First-principles data

When the reaction P (second layer) + Si (top layer) → P (top layer) + Si (second layer) (direct exchange between the top two layers; the two bonded atoms swap places directly, with no adatom or vacancy to help) on clean Si(001)-2×1, strained by −1.5% in its plane (2.29 nm² cell) is calculated with transition-state theory on rev-vdW-DF2//r²SCAN+rVV10 (remark: not checked against measurements; a higher saddle may lie on the way; its electronic state is in doubt), the log k (base 10, s⁻¹), 400 °C is 4.2, the log k (base 10, s⁻¹), 600 °C is 6.3, the log k (base 10, s⁻¹), 800 °C is 7.6 and the log k (base 10, s⁻¹), 1000 °C is 8.5.

When a surface Ir atom (bonded to 9 Ir, and to C and Ru of the adsorbate; 0.2 Å above the adsorbate-free surface's top heavy atom; one of 2 alike) beside intact adsorbed RuCp2 on clean Ir(111) (coverage 0.98 per nm²) is calculated with r²SCAN ΔSCF on r²SCAN+rVV10 geometries (remark: its lab check passed, but had no case like this; partly dissociated, with a bond stretched by over 18%; at best metastable, as a reacted form is lower), the iridium 4f7/2 electron binding energy below the Fermi level after calibration against a single experimental peak is 60.49 eV, the Ir 4f7/2 CLS relative to the substrate component is -0.31 eV, the initial-state term of ΔE$_B$(Ir 4f7/2) relative to the substrate line is -0.44 eV and the relaxation contribution to the Ir 4f7/2 chemical shift with respect to the substrate peak is 0.13 eV.

When the reaction O-H* + GeMe4 → O-GeMe3* + CH4 (first ligand exchange) on α-cristobalite SiO$_2$(101) surface with 4.9 single silanol groups/nm² (1.63 nm² cell) is calculated with RPBE//r²SCAN+rVV10 (remark: not checked against measurements), the adsorption energy E$_{ads}$ of the reactant (negative = exothermic) is 0.24 eV, the reaction energy with reactants and products at infinite separation is -0.57 eV, the energy of the adsorbed products relative to the separated reactants, prior to desorption is -0.43 eV and the desorption energy E$_{des}$ of the gaseous product is -0.14 eV.

We ran DFT (PBEsol) on an adsorbed gold cluster of 2 atoms on clean TiN(100) (lowest form found, unreacted with the surface) (remark: the same calculation in r2SCAN+rVV10 missed its lab check) and found that its average adatom–adatom binding energy per atom of the cluster, isolated-adatom reference (positive = attractive) is 0.07 eV, its binding energy of one atom to the rest of the adsorbed cluster, relative to an isolated adatom (positive if bound) is 0.14 eV, its excess energy per atom relative to the bulk metal is 1.08 eV and its binding energy per atom relative to free atoms (positive = bound) is 2.65 eV.

When the H + W system (two neutral atoms in free space) (lowest electronic state found, the interaction energy over the bare nuclei's repulsion) is calculated with scalar-relativistic r²SCAN (remark: not checked against measurements; lacks spin-orbit coupling, which matters here), the interatomic screening function at 0.45 Å separation is 0.0745, the interatomic screening function at 0.5 Å separation is 0.0610, the interatomic screening function at 0.6 Å separation is 0.0411, the interatomic screening function at 0.7 Å separation is 0.0278, the interatomic screening function at 0.8 Å separation is 0.0187 and the interatomic screening function at 0.9 Å separation is 0.0121.

We ran HSE06 + one-dimensional multiphonon theory on N at the Si position (NSi) in zincblende Si$_{0.5}$Ge$_{0.5}$ (F$\bar{4}$3m, #216) (an ordered alloy, net spin 1 μB at charge 0 and 0 μB at charge -1, in a metastable form at charge -1) (remark: the same atoms are lower as another defect; other routes probably dominate; such values missed their lab check badly, and real capture can be far faster) and found that its direct MPE electron capture cross section at room temperature (initial charge 0) is 5.1e-17 cm², its direct MPE electron capture cross section at 150 K (initial charge 0) is 1.6e-17 cm², its direct MPE electron capture cross section at 450 K (initial charge 0) is 1.3e-16 cm², its direct multiphonon electron capture coefficient at room temperature for the defect in charge state 0 is 1e-09 cm³/s and its E$_σ$ for electron capture near 300 K, initial charge state q = 0 is 0.05 eV.

When an intermediate of the gas-phase reaction SiCl(CH3)3 + Si(NH2)(OSiH3)3 → Si(CH3)3(NHSi(OSiH3)3) + HCl (singlet, whose only reacting bonds are the old H-N and the new Si-N; second reactant: a molecular model of an amino group on oxide; surface modeled: silicon oxynitride) is calculated with PW6B95-D3(BJ)//ωB97X-D3(BJ) (remark: not checked against measurements), the ΔH(298 K) relative to separated reactants is 15.6 kJ mol⁻¹.

We ran RPBE//rev-vdW-DF2 on AlHBr$_2$(ads) → AlBr$_2$(ads) + H(ads) on Al$_3$Sc(111) with mixed Al/Sc termination (remark: the top lies below the separated reactants or products) and found that its forward barrier E$_a$,fwd, referenced to the adsorbed reactant is -0.01 eV and its TS energy vs. gas-phase reactant is -1.04 eV.

When gaseous CoCl(CO)3 (name: tricarbonylchlorocobalt) is calculated with ωB97M-V without VV10//ωB97X-D3(BJ) (remark: a ground state's spin is unsure), the dipole moment is 4.41 D.

When Ruddlesden-Popper Ba3Ti2O7 ((001) film at 0% biaxial strain, space group Fmm2, the ideal Ruddlesden-Popper cell's axes a ≤ b) is calculated with DFT-LDA (remark: the same calculation in r2SCAN+rVV10 missed its lab check; functionals disagree on how polar it is; the cell is polar, so this may be a frozen ferroelectric's response; r2SCAN+rVV10 missed a lab check of how strain shifts anatase's soft mode), the frequency of the a-polarised soft phonon is 80 cm^-1, the soft phonon frequency for polarization along b is 80 cm^-1, the wavenumber of the soft transverse optical phonon polarised along c is 187 cm^-1, the relative weight of the soft mode in the phonon part of the permittivity (E ∥ a) is 0.58, the relative contribution of the soft mode to the lattice dielectric constant along b is 0.58 and the soft-mode dielectric strength normalised to the sum over all polar phonons (E ∥ c) is 0.31.

When Ge-H oxidation in GeH(SiH$_3$)F-H (SiGe model cluster) by CH3COOOH(aq) (3 further explicit waters, etchant at 1 mol/L, multistep oxidation) is calculated with ωB97M-V/C-PCM//B3LYP-D4 (remark: this method missed its lab check; the change with temperature is unreliable; B3LYP-D4 and ωB97M-V disagree, so the saddle may be misplaced; probably too high, as this functional overestimates saddles with a long O-O bond; ωB97M-V's barriers for Ge and SiGe are far above those from measured etch rates), the decadic logarithm of the Eyring–Polanyi rate per bond in s⁻¹ at 80 °C with etchant at 1 mol dm⁻³ is -8.1.

When one Cl atom replacing one O atom in amorphous In-Ga oxide (In:Ga atomic ratio 3:1) is calculated with DD-PBE0 (remark: a learned potential made the glass; not checked against measurements; the sites that gave a value needn't be typical), the RMS deviation of the O vacancy filling reaction energy from its site average (source ½Cl$_2$, q = 0 unfilled and +1 filled, electron chemical potential at the CBM) is 0.34 eV.

We ran HSE06 hybrid DFT on the Zr–vacancy complex (ZrHf–VO) in m-hafnia (on the O site with 3 Hf neighbours at a mean 2.08 Å, net spin 1 μB at charge +1 and 0 μB at charge 0, in a metastable form at charge 0) (remark: such values missed their lab check) and found that its spectral width of the emission at T = 0 K (e⁻ capture, initial q = +1) is 0.46 eV.

When the ligand transfer F* + GeCl4 → Cl* + GeFCl3, which hands Cl to a top Zr atom (originally bonded to 6 F) on β-ZrF4(100) (1.54 nm² cell) is calculated with r²SCAN+rVV10 (remark: this method missed its lab check on barriers), the intrinsic barrier from the adsorbed state is 0.68 eV, the energy of the transition state relative to the isolated reactants is 0.08 eV, the reverse barrier from the adsorbed products is 0.43 eV and the overall energy barrier, desorption included (largest energy rise from any state to any later state) is 0.92 eV.

When the etch step (*Ge)3GeF + H2O(g) → (*Ge)2GeF(OH) + *GeH (H2O breaking the Ge-Ge back bond) on Ge(111), with one H on each top Ge atom (1.25 nm² cell) is calculated with r²SCAN+rVV10, the newly formed Ge–O bond distance in the product state is 1.80 angstrom and the newly formed Ge–H bond distance in the product state is 1.55 angstrom.

We ran r²SCAN+rVV10//rev-vdW-DF2 on MoHCp2 adsorbed on Mo(110) (remark: the same calculation in rev-vdW-DF2 missed its lab check) and found that its formation energy E$_f$ with respect to solid molybdenum and gaseous CH$_4$ and H$_2$ is 8.74 eV.

When gaseous SiMe3(NiPr2) (name: (diisopropylamino)trimethylsilane) is calculated with binary-encounter-Bethe (BEB) theory on Hartree-Fock orbitals with an ωB97M-V threshold (remark: not checked against measurements), the 50 eV total electron ionisation (EI) cross-section is 28.0 Å², the 70 eV total electron ionisation (EI) cross-section is 29.8 Å², the 100 eV total electron ionisation (EI) cross-section is 29.0 Å², the 200 eV total electron ionisation (EI) cross-section is 22.9 Å², the 500 eV total electron ionisation (EI) cross-section is 13.3 Å² and the 1000 eV total electron ionisation (EI) cross-section is 8.05 Å².

When the polar dissociation of an isolated La(SH)$_2$ molecule to La(SH)⁺ and SH⁻ by electron impact is calculated with B2GP-PLYP-D3(BJ)//ωB97X-D3(BJ) (remark: not checked against measurements), the thermochemical reaction threshold ΔE(0 K) is 7.34 eV.

We ran optB88-vdW//rev-vdW-DF2 on SiHCl$_3$* on Co(0001) (remark: the same calculation in rev-vdW-DF2 missed its lab check on binding energies; some starts fell apart, so it may be short-lived) and found that its G$_{ads}$ (harmonic), 10 Pa, 200 °C is 0.65 eV, its G$_{ads}$ (harmonic), 10 Pa, 300 °C is 0.89 eV and its G$_{ads}$ (harmonic), 10 Pa, 400 °C is 1.11 eV.

We ran HSE06 on r²SCAN geometries on Si on In's site at the I1 stacking fault on (0001) in InN (P63mc) (charge +1) (remark: not checked against measurements) and found that its dopant segregation energy at the site closest to the fault plane, taken from the side of the polar fault with the lower dopant energy, negative values meaning segregation is favored is 0.036 eV and its dopant segregation energy at the most favorable site near the fault, taken from the side of the polar fault with the lower dopant energy, negative values meaning segregation is favored is -0.002 eV.

When Si-terminated IrSi(011) bearing a CN adlayer (axes b < a < c) (1.57 nm² cell) is calculated with r²SCAN+rVV10//rev-vdW-DF2 (remark: not checked against measurements; the surface itself rearranges; at best metastable in rev-vdW-DF2), the ΔE$_f$ per adsorbate at θ = 12.7 nm⁻² (ref. CH$_4$(g), NH$_3$(g), H$_2$(g)) is 3.55 eV.

We ran optB88-vdW//rev-vdW-DF2 on the reaction CI* → C* + I* on Ru(0001) (remark: the same calculation in rev-vdW-DF2 missed its lab check; no saddle was found on the path) and found that its energy of the highest point on the proposed path relative to the adsorbed reactant is 0.00 eV.

We ran RPBE on the asymmetric 51.7° grain boundary (6 -8 5)/(2 0 -1) (Σ25) in CsCl-type RuAl (remark: not checked against measurements) and found that its grain boundary energy per unit area is 1.52 J m-2.

When the reaction Sc* + F* + Hacac(g) → Sc(acac)* + HF(g) at a top Sc atom (originally bonded to 6 F) on ScF3(100) at its sixfold site (1.62 nm² cell) is calculated with r²SCAN+rVV10 (remark: not checked against measurements), the reaction energy ΔE for taking up the ligand is -0.88 eV.